| crystal | symmetry | theory | N(E) within ~0.2 eV of EF [states/eV per atom] | mean Fermi velocity ⟨vF⟩ [10⁵ m/s] |
|---|---|---|---|---|
| Y2B | R-3m | HSE | 0.774 | 2.634 |